DFT results

Compound & Space group & System & Theory & Specific surface energy [J/m2] \\
\hline
Mg2RhTe3 & P63/mmc, No. 194 & (20-21) facet & r²SCAN & 0.4 \\
ErScNi & Pm, No. 6 & (001) facet, no spin & r²SCAN & 1.2 \\
Nb2Co3Al & P63/mmc & (20-21) surface & r²SCAN & 2.6 \\
La2Pt6Si & R-3m, No. 166 & (10-11) facet & LDA & 1.4 \\
(C16H17ONSe)(C16H17O2N) & P1 & (011) surface & r2SCAN+D4 & 0.1 \\
LaCuSb2 & P4/nmm, No. 129 & (112) facet & r²SCAN & 0.8 \\
RuAl2 & Fddd & (011) surface & r²SCAN & 2.2 \\
PrNiGa & Pnma, No. 62 & (211) facet, no spin & r²SCAN & 1.1 \\